compound, space group, functional, remark, formation energy [eV/atom]
CaSnS2, P4/mmm, DFT-HSE06, -, -1.32
Mg2ZnO3, Immm, DFT (LDA), -, -2.25
BaCuAuF6, C2, DFT-HSE06, -, -2.22
K2PdH6, Fm-3m, r²SCAN+D3(BJ)-ATM, -, -0.31
TaPtCoAl, P4mm, MS-B86bl, -, -0.67
Ti2WAl9, Fmmm, r²SCAN+D3(BJ), -, -0.38
MgAgZn, I4mm, DFT-PBEsol, -, -0.15
CaCuAl4Ge2, R-3m, optB88-vdW, doubtful: it includes the strain energy of another functional's geometry, -0.38
YSi2NbO8, I-4m2, LAK, doubtful: it includes the strain energy of another functional's geometry, -3.18
CoAlSi, P21/m, DFT (LDA), doubtful: it includes the strain energy of another functional's geometry, -0.52
Y3AsBi2, P-3m1, MACE-MPA-0 (machine-learned potential), -, -1.10
MgZnSe2, I-42d, MS2, doubtful: it includes the strain energy of another functional's geometry, -1.00
Cd4Se3O, Cm, MACE-MPA-0 (machine-learned potential), -, -0.69
KNaLiVSe4, I-4, DFT-r2SCAN, -, -1.14
FeAlH6, R-3, DFT-PBEsol, -, 0.15
Rb2AuCl, Cmcm, DFT-r2SCAN, -, -1.27